* interstitial hydrogen in amorphous indium magnesium oxide (In:Mg = 5:1), site-averaged, O coordinated to 3 In: DFT-r2SCAN (remark: a learned potential made the glass; not checked against measurements) E − ⟨E⟩ over O sites at q = +1 -0.21 eV